| crystal | method | result |
|---|---|---|
| Fddd RuAl2(111) on P31c Si3N4(10-10) | r²SCAN+rVV10 with HSE06 band edges | E_v(RuAl₂) - E_v(Si₃N₄) 2.40 eV; E_c(RuAl₂) - E_c(Si₃N₄) -3.15 eV |
| AlInP₂(100) [zincblende (110)] grown on SnSe(100) (Pnma) | r²SCAN+rVV10 with HSE06 band edges | E_v(AlInP₂) - E_v(SnSe) -0.719 eV; E_c(AlInP₂) - E_c(SnSe) 0.485 eV |
| SnF₃(110) grown on MoSe₂(0001) | r²SCAN+rVV10 with HSE06 band edges | E_v(SnF₃) - E_v(MoSe₂) -2.55 eV; E_c(SnF₃) - E_c(MoSe₂) 0.0215 eV |
| P63/mmc BN(0001) on P63mc InN(10-10) | r²SCAN+rVV10 with HSE06 band edges | E_v(BN) - E_v(InN) -0.588 eV; E_c(BN) - E_c(InN) 4.24 eV |
| TiO₂(110) (P4₂/mnm) grown on Ba₂ZnBi₂(110) | r²SCAN+rVV10 with HSE06 band edges | E_v(TiO₂) - E_v(Ba₂ZnBi₂) -3.52 eV; E_c(TiO₂) - E_c(Ba₂ZnBi₂) -0.180 eV |
| Ag₂BaSnSe₄(100) grown on trigonal Si₃N₄(10-10) | r²SCAN+rVV10 with HSE06 band edges | E_v(Ag₂BaSnSe₄) - E_v(Si₃N₄) 2.39 eV; E_c(Ag₂BaSnSe₄) - E_c(Si₃N₄) -2.88 eV |
| BeS(110) grown on InP(110) | r²SCAN+rVV10 with HSE06 band edges | E_v(BeS) - E_v(InP) -1.06 eV; E_c(BeS) - E_c(InP) 1.64 eV |
| cubic CdS(110) grown on AgLaOS(102) | r²SCAN+rVV10 with HSE06 band edges | E_v(CdS) - E_v(AgLaOS) -0.483 eV; E_c(CdS) - E_c(AgLaOS) -0.767 eV |